Computed values

harmonic transition-state theory on rev-vdW-DF2 predicts that cyclo[C(C(CH2)(CH3))CHCHC(CH3)CHCH]* → cyclo[C(C(CH)(CH3))CHCHC(CH3)CHCH]* + H* on Ru(0001) (remark: this method missed its lab check on barriers) has a decadic logarithm of the forward rate coefficient in s⁻¹ at 200 °C of 9.6, a decadic logarithm of the forward rate coefficient in s⁻¹ at 300 °C of 10.2, a decadic logarithm of the forward rate coefficient in s⁻¹ at 400 °C of 10.7, a log10 of the reverse rate constant in s⁻¹ at 300 °C, per site at unit coverages of 7.3 and a base-10 logarithm of the reactive sticking coefficient at 300 °C of 0.0.

harmonic transition-state theory on optB88-vdW//rev-vdW-DF2 predicts that the reaction Mo((CH3)3CN)2(N(CH3)2)* → Mo((CH3)3CN)(N(CH3)2)* + (CH3)3CN* on Mo(321) (remark: the same calculation in rev-vdW-DF2 missed its lab check on barriers) has a decadic logarithm of the forward rate coefficient in s⁻¹ at 200 °C of 7.1, a decadic logarithm of the forward rate coefficient in s⁻¹ at 300 °C of 8.0 and a decadic logarithm of the forward rate coefficient in s⁻¹ at 400 °C of 8.7.